Simulation summary

According to PBEsol+DMFT, FeCoSn4 [I422] has a largest persistent d-electron local moment in the paramagnet of 1.436 Bohr magnetons and a maximum equal-time d-shell moment of 2.127 Bohr magnetons.
At the GGA-PBEsol level, substitutional chlorine on the oxygen site in Eu2OI2 [Ibam, #72] (sublattice concentration 1/6) (remark: doubtful) shows a substitution energy of 2.61 eV.
At the r²SCAN level, a neutral hafnium vacancy in HfTa3C2 [P63/mmc, #194] (supercell size: 48 atoms) shows a D(E) averaged from about 0.4 eV below to about 0.4 eV above E_F of 0.510 states/eV per atom.
According to DFT-LDA, the (010) surface of Ru3Ga2Al [Cmmm] (19.0 Å film) has an electron work function of 4.96 eV.
At the r²SCAN+D3(BJ) level, substitutional phosphorus on the tellurium site in InSiTe3 [P-31m, #162] (sublattice concentration 1/18) shows a cell length a of 7.012 angstrom, a c of 7.201 angstrom, a mean dopant–nearest-neighbour distance of 2.214 angstrom and a change in average atomic volume of -2.207 %.
At the DFT-LDA level, substitutional cadmium on the magnesium site in Mg2Cu3Ge [P63/mmc, #194] (sublattice concentration 1/12) (remark: doubtful: it includes the strain energy of another functional's geometry) shows a substitution energy of 0.46 eV.
At the r²SCAN level, substitutional antimony on the selenium site (site 2 of 2) in ordered HgS0.75Se0.25 [P3m1, #156] (sublattice concentration 1/6) shows a cell length a of 4.234 angstrom, a c of 27.95 angstrom, an average of the 4 shortest interatomic distances from the doping site of 2.713 angstrom and a change in average atomic volume of 0.724 %.
According to r²SCAN, a (010) film of SrNiF4 (about 7 Å thick (on the ordered crystal's own axes), with Br for the outermost F) has a maximum local spin moment of 1.707 Bohr magnetons.